| compound | symmetry | system | method | remark | result |
|---|---|---|---|---|---|
| Cr2Fe | No. 69 | - | r2SCAN | doubtful: the cells may be in different spin or electronic states, so their differences needn't come from the stated change | density of states within about 0.2 eV of the Fermi energy 0.662 states/eV per atom; spin polarization near the Fermi level 21.49 %; maximum site-projected spin moment 2.519 μB |
| Ta5W4Zn(101) | No. 123 | 12.7 Å film | vdW-DF3-opt2 | - | density of states within about 0.2 eV of the Fermi energy 0.698 states/eV per atom |
| FeCo2Ni(11-20) | No. 160 | 7.4 Å film | r2SCAN | - | density of states within about 0.2 eV of the Fermi energy 0.851 states/eV per atom; spin polarization near the Fermi level -68.28 %; maximum site-projected spin moment 3.256 μB |
| Ti3Se4 | C2/m | (010) surface, 3.5 Å film | PBEsol | - | density of states within about 0.2 eV of the Fermi energy 0.945 states/eV per atom |
| Co4Ni5(100) | No. 139 | 11.0 Å film | r2SCAN | - | density of states within about 0.2 eV of the Fermi energy 0.947 states/eV per atom; spin polarization near the Fermi level -71.72 %; maximum site-projected spin moment 2.123 μB |
| Ti6AuAs2(10-10) | No. 189 | 18.2 Å film | r²SCAN+D3(BJ)-ATM+SOC | - | density of states within about 0.2 eV of the Fermi energy 0.965 states/eV per atom |
| Y5PdIn4(110) | No. 123 | 9.9 Å film | LDA | - | density of states within about 0.2 eV of the Fermi energy 0.788 states/eV per atom |
| Nb6CP2 | C2/m | (110) surface, 6.3 Å film | HSEsol | - | density of states within about 0.2 eV of the Fermi energy 0.447 states/eV per atom |
| BaCuSe2 | P4/nmm | - | r2SCAN | - | density of states within about 0.2 eV of the Fermi energy 0.352 states/eV per atom |
| Ta5W4Al(110) | No. 123 | 4.6 Å film | HSE06 | - | density of states within about 0.2 eV of the Fermi energy 0.908 states/eV per atom |
| Sc3Ir2Ni | P4/mmm | (101) surface, 9.0 Å film | vdW-DF-cx | - | density of states within about 0.2 eV of the Fermi energy 0.405 states/eV per atom |
| Co2AsTe2 | No. 194 | two-dimensional structure, 4 layers | r²SCAN+rVV10 | - | density of states within about 0.2 eV of the Fermi energy 0.460 states/eV per atom |